Simulation summary

Q: What does r2SCAN+rVV10 give for a (001)-oriented surface of monoclinic Y₃PTe₂ in C2/m, monoclinic (terminated by half a layer of Te, with 3 Y beneath)?
A: The shift of the outer Te atoms toward the vacuum, relative to the slab midplane is -0.02 Å.